Simulation summary

[r²SCAN] In2O3:P (Ia-3, 6.25% of In sites, [P] = 1.9×10²¹ cm⁻³), periodic dopant array (neutral), site among 6 O, lattice not relaxed for doping (undoped r2SCAN), site symmetry 2 (remark: not checked against measurements; the host is distorted throughout the cell): change in the Fermi level's height above the CBM on including SOC (rigid bands of the undoped host filled with as many electrons) = -0.001 eV
[PBEsol] iridium [Fm-3m], S randomly substituted for Ir, N_defects/N_sites = 12.0/100 (remark: many defects may have changed form on relaxing; not fully relaxed): typical d_NN(S–S) = 3.07 angstrom, typical distance d(S–Ir) to the closest Ir atom = 2.30 angstrom, typical d_NN(Ir–Ir) = 2.67 angstrom